Computed values

WMoSe4, ultrathin sheet by LAK -> ionization energy 5.34 eV
Fe2PtNi in Pmmm by DFT (PBE) -> total magnetic moment per atom 1.63 Bohr magnetons per atom
In2GaAl2P5 in R3m by PET-MAD-S 1.6+D3(BJ) (machine-learned potential) -> enthalpy of formation -0.50 eV atom⁻¹
CuPt-ordered In2AsSb in R3m by DFT (PBEsol) -> calculated density 5.637 g/cm^3, average nearest-neighbor distance 2.686 Å, lattice parameter along the a axis 4.459 Å, c-axis length 21.88 Å, avg. NN distance at the In site (4 neighbors) 2.734 Å
GeSi5C6 in P3m1 by GFN1-xTB (tight binding) -> lowest optical phonon frequency at Γ (imaginary shown as negative) 102.3 cm⁻¹
FeCoB2 in I-4m2 by MACE-MPA-0 (machine-learned potential) (remark: without LO-TO splitting) -> ω_max(Γ) 739 cm⁻¹
AlB3N4 in Imm2 by DFT-LDA (remark: doubtful) -> reciprocal of the direction-averaged inverse hole effective mass 1.060 mₑ
Y2SbBi in R-3m by DFT (PBE) -> calculated band gap 0.00 eV